First-principles data

Q: What does r²SCAN give for Li4Cu2Ag3 [P-1]?
A: The bulk modulus B is 60 GPa.

Q: What does r2SCAN+rVV10 give for the (3 1 1) facet of BaBi$_{3}$ [Pm$\bar{3}$m, cubic]?
A: The work function is 3.31 eV.

Q: What does phonons at Γ and the response to a field (r2SCAN) give for Sr3Sn2O7 [Cmc21]?
A: The AMSET input static dielectric constant ε$_{0}$ is 15.8 and the effective POP energy is 55 meV.

Task: estimate the r2SCAN+rVV10 result for In$_{4}$BiSb$_{3}$ [P$\bar{4}$3m, cubic].
Answer: E$_{f}$ -0.16 eV per atom

Task: estimate the r2SCAN+rVV10 result for CaIn$_{7}$ [Fm$\bar{3}$m, cubic].
Answer: bulk modulus B 45 GPa

Q: What does r²SCAN give for In5Se5Cl [P21/m]?
A: The calculated Kane parameter E$_{p}$ for the transition across the lowest direct bandgap is 0.00 eV.

Q: What does HSE give for Cu2CdSiSe3S [Cm]?
A: The phonon thermal conductivity along a at room temperature from the BTE with HSE06 force constants is 3.43 W/m·K, the κ$_{ph}$,b (300 K, HSE06 BTE) is 3.38 W/m·K, the lattice thermal conductivity along the c axis at room temperature (BTE, HSE06) is 3.19 W/m·K, the thermal-conductivity-weighted median phonon mean free path at room temperature from HSE06 BTE calculations is 143.4 nm, the average lattice thermal conductivity without isotope scattering at room temperature from the Boltzmann transport equation using HSE06 is 3.29 W/m·K and the relative weight of the four-phonon channel in the scattering of phonons that carry heat, from HSE06-based Boltzmann transport at room temperature is 14.3 %.

Q: What does revTPSS give for Fe2TiIn [Fm-3m]?
A: The E$_{f}$ is -0.08 eV per atom.

Task: estimate the r²SCAN result for In2TiO5 [Pnma].
Answer: Debye sound velocity 4.04 km s⁻¹, maximum speed of sound in any direction 7.41 km s⁻¹, minimum acoustic velocity v$_{min}$ over all propagation directions 3.51 km s⁻¹, polycrystalline acoustic impedance 42.7 MRayl and Cahill's glass limit of the phonon thermal conductivity at room temperature 1.22 W/m·K

Task: estimate the r²SCAN result for BaW$_{2}$O$_{4}$(PO$_{4}$)$_{2}$ [P2$_{1}$/c, monoclinic].
Answer: bulk modulus B 67 GPa

Q: What does r2SCAN+DMFT at 600 K with a fixed double counting, paramagnetic, with an assumed rate for phonons give for Fe$_{5}$Co$_{4}$ [I4/mmm, tetragonal] (double counting: fixed, bands: r2scan, kelvin: 600)?
A: The DMFT resistivity at 600 K is 81.2 μΩ-cm and the paramagnetic DMFT Seebeck coefficient at 600 K is -6 uV/K.

Q: What does r²SCAN give for Y$_{3}$Au$_{4}$Ga$_{7}$ [C2/m, monoclinic]?
A: The E$_{f}$ is -0.68 eV per atom.

Task: estimate the r²SCAN result for tin(IV) selenite (Sn(SeO$_{3}$)$_{2}$) [P2$_{1}$/c, monoclinic].
Answer: elastic shear modulus 17 GPa and elastic modulus 44 GPa

Task: estimate the r²SCAN result for Co2MnGe [Fm-3m].
Answer: bulk modulus B 213 GPa

Q: What does G0W0 with the Bethe-Salpeter equation (from r2SCAN) give for K2TeO4 [P21/c]?
A: The calculated G0W0+BSE optical gap is 3.97 eV, the G0W0-BSE energy of the first direct exciton is 3.98 eV and the lowest singlet exciton binding energy based on G0W0 quasiparticle energies is 1.25 eV.

Task: estimate the HSE06, with r2SCAN's spin-orbit correction result for Ag$_{2}$InGaO$_{4}$ [P$\bar{3}$m1, trigonal].
Answer: calculated energy gap of the photodiode's absorbing layer 1.74 eV